{"formula": "Bi4Se4IBr3", "sg": "Pm", "xc": "r²SCAN", "remark": "doubtful: the cell and its end members may not have kept one structure", "mixing enthalpy with respect to Pnma BiSeI and Pnma BiSeBr [meV per atom]": 3.317}